crystal	symmetry	case	theory	remark	result
monoclinic La₂P₄ScZr	P2/m	-	PET-OMAD-S (machine-learned potential)	-	VRH shear modulus G 47.83 GPa; Hill Young's modulus EH 122.1 GPa; ν (Hill average) 0.276; longitudinal wave speed cL in a polycrystal 5.511 km s⁻¹; shear sound speed (polycrystalline) 3.063 km s⁻¹; Debye temperature ΘD from the average sound velocity 363.0 K
trigonal BaCoO₆Si	P312	same cell size and shape as BaIrSiO₆	PBEsol+SOC	-	maximum local spin moment 1.486 μB; highest atom-resolved orbital moment mL in absolute value 0.020 μB
tetragonal CHfInSc₂	P4/mmm	uniaxial strain ε = +1.5% along [110]	HISS+SOC	-	calculated band gap 0.00 eV
Cu2ZnGeTe4	I-4	-	PET-OMat-S (machine-learned potential)	without LO-TO splitting	highest optical phonon frequency at Γ 203 cm⁻¹
orthorhombic MoNi₂	Immm	same cell size and shape as MoPt₂	GGA-PBEsol	without LO-TO splitting	highest optical phonon frequency at Γ 147 cm⁻¹
rhombohedral ordered In₀.₅Ga₀.₅Se	R3m	-	TASK	-	calculated band gap 0.00 eV
M-YTaO4	C2/c	+3% uniaxial strain along [100], other dimensions held	GGA-PBEsol	-	lowest zone-centre optic mode frequency (negative when imaginary) 102.3 cm⁻¹
rhombohedral As₂In₄PSb	R3m	-	GGA-PBEsol	-	average volume per atom 29.0 Å3/atom
hexagonal PbSiSn₂	P6̄m2	-	SevenNet-l3i5 (machine-learned potential)	doubtful: it relaxed to a cell whose proportions differ from the given one's by over 8%	incompressibility 37 GPa
cubic Mo₂Ta	Fd3̄m	-	SOGGA	-	average volume per atom 16.5 Å3/atom
SrCa2NAs	P4/mmm	-	GAM	-	average volume per atom 24.4 Å3/atom
rhombohedral ordered Mg₀.₅Cd₀.₅O	R3̄m	-	LDA+U	-	average volume per atom 10.8 Å3/atom
monoclinic CdMgSSe₂Zn	Cc	-	r²SCAN	-	hole effective mass mh* harmonically averaged over directions 0.411 mₑ; frequency of the highest optical mode at Γ in the computed cell 340.0 cm⁻¹; mixing energy relative to CdZn₂SSe₂ and CdMg₂SSe₂ in the Imm2 structure 4.923 meV per atom
LuIn2AuO6	P-1	-	r2SCAN0+SOC	-	calculated minimum direct band gap 4.593 eV
3R-MoS2	R3m	+1.2% shear strain between [1-100] and [0001]	HSE06+D3	-	calculated minimum direct band gap 2.287 eV; energy difference ΔE with respect to the unstrained lattice 0.118 meV per atom; shear stress 0.167 GPa
hexagonal Al₂LaPd₄Y	P6̄m2	-	HSE	-	calculated band gap 0.00 eV
orthorhombic Cu₂S₂Se₂SiZn	Fmm2	-3% equibiaxial strain in (001)	LDA	-	lowest zone-centre optic mode frequency (negative when imaginary) 72.73 cm⁻¹
monoclinic BaC₄N₄PbS₄	C2	-	r²SCAN	doubtful	hole effective mass mh* harmonically averaged over directions 1.422 mₑ
W2IrRh	P4/mmm	-	GGA-PBEsol	-	enthalpy of formation -0.24 eV per atom
monoclinic Cs₅F₂H₃	C2/m	+2.4% equibiaxial strain in (001)	LDA	-	average volume per atom 26.8 Å3/atom
rhombohedral In₂N₄ScY	R3m	-	LDA	-	CBM effective mass 0.35 mₑ
BiCrO3	R-3c	-	SCAN+rVV10	not the ground state	CBM effective mass 0.48 mₑ
orthorhombic CCrN₂Nb₂	Immm	+3% biaxial strain in (010), no Poisson relaxation	HSE	-	electronic DOS in a window of about ±0.4 eV centered on the Fermi energy 0.311 states/eV per atom; maximum local spin moment 2.699 μB; energy difference ΔE with respect to the unstrained lattice 37.70 meV per atom; mean in-plane stress (negative in compression) 17.61 GPa
orthorhombic CHf₃	Immm	same cell size and shape as Ti₃C	MACE-MPA-0 (machine-learned potential)	-	lowest zone-centre optic mode frequency (negative when imaginary) 76.94 cm⁻¹
trigonal Ga₅InP₆	P3m1	-	r²SCAN	-	average volume per atom 21.1 Å3/atom
monoclinic ordered Si₀.₅Ge₀.₁₂₅Sn₀.₃₇₅	P2	uniaxial strain ε = +1.2% along [001]	GFN1-xTB (tight binding)	-	energy difference ΔE with respect to the unstrained lattice 0.648 meV per atom; uniaxial tensile stress (negative in compression) 0.731 GPa
trigonal CNNb₂Ta₂	P3m1	-1% equibiaxial strain in (112̄0)	PET-OMat-S (machine-learned potential)	-	average volume per atom 13.8 Å3/atom
tetragonal In₃Na	I4/mmm	-	r2SCAN+rVV10	-	electronic DOS in a window of about ±0.2 eV centered on the Fermi energy 0.384 states/eV per atom; mean magnitude of the group velocity on the Fermi surface 10.97 10⁵ m/s
orthorhombic NbSbTa₂	Ama2	-	LDA	doubtful: it includes the strain energy of another functional's geometry	enthalpy of formation -0.15 eV per atom
hexagonal CCsFO₃Sr	P6̄m2	-0.75% equibiaxial strain in (112̄0)	HSE	-	calculated band gap 6.10 eV
Ga4AlP2As3	R3m	+3% biaxial strain in the (0001) plane, other dimensions held	SevenNet-l3i5 (machine-learned potential)	-	lowest zone-centre optic mode frequency (negative when imaginary) 47.32 cm⁻¹
hexagonal NiTaZn	P6₃/mmc	-	LAK	-	electronic DOS in a window of about ±0.2 eV centered on the Fermi energy 0.522 states/eV per atom